First-principles data

hybrid DFT (HSE06) predicts that In2GeSe [I-42d] has a calculated minimum direct band gap of 0.49 eV, a calculated band-gap energy (incl. SOC) of 0.39 eV and a calculated smallest direct gap including spin–orbit coupling (SOC) of 0.39 eV.
hybrid DFT (HSE06) gives calcium fluorotitanate [Fm3̄m, no. 225] a calculated minimum direct band gap of 7.06 eV and a calculated band-gap energy (incl. SOC) of 7.04 eV.
hybrid DFT (HSE06) predicts that RbSnAs [P3m1] has a calculated minimum direct band gap of 0.74 eV, a calculated band-gap energy (incl. SOC) of 0.68 eV and a calculated smallest direct gap including spin–orbit coupling (SOC) of 0.71 eV.
hybrid DFT (HSE06) predicts that Pu₂RbCl₅ [I4/mcm, no. 140] has a calculated minimum direct band gap of 1.05 eV.
In experiments on Ga2.5As1.5Se1.5 (alloy, sphalerite, F-43m), the band gap is 1.6 eV (conductivity and Hall vs temperature). r2SCAN+rVV10 predicts that Ga₅As₃Se₃ [Pmm2, no. 25] has a calculated minimum direct band gap of 0.95 eV.
hybrid DFT (HSE06) predicts that OsEu₆O₁₂ [R3̄, no. 148] has a calculated minimum direct band gap of 1.13 eV.
When CsCdAuS2 (phase not stated) is measured, the band gap is 3.0 eV. hybrid DFT (HSE06) predicts that CsCdAuS2 [Cmme] has a calculated minimum direct band gap of 3.31 eV, a calculated band-gap energy (incl. SOC) of 2.94 eV and a calculated smallest direct gap including spin–orbit coupling (SOC) of 3.10 eV.
hybrid DFT (HSE06) gives Mn₂PbK₃F₉ [P3̄m1, no. 164] a calculated minimum direct band gap of 4.64 eV and a calculated band-gap energy (incl. SOC) of 4.21 eV.